Simulation summary

1. ZnO (wurtzite), Mn content 4.17% of cation sites, zero pressure, one Zn46Mn2O48 SQS: r2SCAN meta-GGA (remark: not checked against measurements; the gap is narrow, which makes responses unsure) static relative permittivity ε_r normal to c at constant strain 9.08, static dielectric constant parallel to c at constant strain, ε_∥^S 9.90
2. wurtzite Zn0.67Mg0.33O with In on 4.17% of the cation sites and compensating vacancies on 2.08% of the cation sites, stress-free, one quasi-random Zn29Mg16In2O48 cell: r2SCAN meta-GGA (remark: not checked against measurements) static relative permittivity ε_r normal to c at constant strain 7.41, static dielectric constant parallel to c at constant strain, ε_∥^S 9.86